{"compound": "monoclinic SrCaTi2SnO8", "space_group": "Cm", "method": "HSE06 hybrid DFT", "remark": "doubtful: the cell and its end members may not have kept one structure", "energy of mixing from Ca2Ti2SnO8 and Sr2Ti2SnO8 in the C2/m structure [meV/atom]": 6.019}